Simulation summary

Task: estimate the r2SCAN result for the copper zinc beryllium oxide Cu20Zn3Be7O40 (No. 156).
Answer: magnetization M 0.06 μ_B/atom

Task: estimate the r2SCAN result for WTc3C2 (P-6m2).
Answer: magnetization M 0.00 μ_B/atom

Task: estimate the r2SCAN+rVV10 result for the barium yttrium telluride BaY2Te4 (No. 12).
Answer: magnetization M 0.00 μ_B/atom

Task: estimate the r2SCAN+rVV10 result for GeSe2 (Pna21).
Answer: magnetization M 0.00 μ_B/atom

Task: estimate the r2SCAN result for the niobium germanide NbGe5 (No. 13).
Answer: magnetization M 0.00 μ_B/atom

Q: What does r2SCAN+rVV10 give for LuGa3O6 (P21/c)?
A: The magnetization M is 0.00 μ_B/atom.

Task: estimate the r2SCAN result for the thulium scandium oxide TmSc3O6 (No. 5) (remark: 4f moments left out).
Answer: magnetization M 0.00 μ_B/atom

Task: estimate the r2SCAN+rVV10 result for FeTiAsSe2 (No. 11).
Answer: magnetization M 0.00 μ_B/atom

Task: estimate the r2SCAN result for the nickel cobalt rhodium sulfide Ni4Co4RhS8 (No. 216).
Answer: magnetization M 0.00 μ_B/atom

Task: estimate the r2SCAN+rVV10 result for the platinum vanadium telluride PtV2Te3 (No. 166) (remark: the magnetic order is undecided).
Answer: magnetization M 0.00 μ_B/atom

Q: What does r2SCAN+rVV10 give for the francium rubidium protactinium telluride FrRbPa2Te6 (No. 225)?
A: The magnetization M is 0.00 μ_B/atom.

Q: What does r2SCAN give for the magnesium nickel titanium nitride Mg2NiTi5N8 (No. 12) (remark: the magnetic order is undecided)?
A: The magnetization M is 0.04 μ_B/atom.